YHf3Ir2 (Pmc21), partner: W(110), face: (0 1 0)
functional: r2SCAN
adhesion work on the W(110) surface (r2SCAN meta-GGA): 3.32 J m⁻²